DFT results

Si diffusion along the coincidence interface of Mo(110) with Ti-terminated TiN(111), matched at 14:13 surface cells, rotated by 0.8°, TiN strained by 0.2% and -2.7% by r²SCAN (remark: this method missed its lab check; an idealized interface) -> migration energy of the substitutional silicon–molybdenum vacancy complex along [-111] 1.38 eV, migration energy of the substitutional silicon–molybdenum vacancy complex along [1-12] 1.38 eV